When the bound Br–vacancy pair, with the vacancy on the Si site, in orthorhombic Ni2Si (Pnma) (Br next to 10 Ni) is calculated with r2SCAN meta-GGA (remark: not checked against measurements; the whole cell distorts with the interstitial, so it may depend much on the cell's size; the small cell strains the interstitial, raising its energy), the binding energy of interstitial Br to the vacancy (positive if they attract, without zero-point energy) is 5.14 eV and the binding energy of interstitial Br to the vacancy (positive if they attract, with zero-point energy) is 5.14 eV.